Calculated properties

| crystal | system | functional | remark | mode-averaged phonon-defect scattering rate at 0.5 THz with only the interatomic force constants (IFCs) perturbed [ns⁻¹] | mode-averaged phonon-defect scattering rate at 1 THz with only the interatomic force constants (IFCs) perturbed [ns⁻¹] | mode-averaged phonon-defect scattering rate at 1.5 THz with only the interatomic force constants (IFCs) perturbed [ns⁻¹] | mode-averaged phonon-defect scattering rate at 2 THz with only the interatomic force constants (IFCs) perturbed [ns⁻¹] | mode-averaged phonon-defect scattering rate at 3 THz with only the interatomic force constants (IFCs) perturbed [ns⁻¹] | mode-averaged phonon-defect scattering rate at 4 THz with only the interatomic force constants (IFCs) perturbed [ns⁻¹] |
|---|---|---|---|---|---|---|---|---|---|
| gallium arsenide (GaAs) | Ga-site Ge (Ge_Ga), 1E20 defects/cc, defect charge +1, free-carrier scattering off | PBEsol (partly with r2SCAN force constants) + T-matrix and Boltzmann transport | the same calculation in r2SCAN missed its lab check on dopants that give free carriers; the defect's scattering is probably a little low | 0.0013 | 0.024 | 0.41 | 5.7 | 12 | 0.81 |